ε-Fe5Al8 | r2SCAN | largest atom-resolved magnetic moment 2.39 μB | magnetization 0.00 T | modulus of the electron spin polarization P(E_F) 0.00 % | FM stabilisation energy against the most favourable competing order -31 meV per magnetic atom
MnNi6As (Fm-3m) | r2SCAN | largest atom-resolved magnetic moment 3.56 μB | magnetization 0.89 T | modulus of the electron spin polarization P(E_F) 25 % | FM stabilisation energy against the most favourable competing order 33 meV per magnetic atom